DFT results

Task: estimate the LDA result for ordered Hf₀.₅Ti₀.₅Ge₀.₅Si₁.₅ [C2] (sheared by +3% between the [001] and [010] axes).
Answer: electronic density of states near the Fermi level (within about 0.2 eV) 0.337 states/eV per atom, elastic strain energy 3.238 meV/atom and τ_shear 2.334 GPa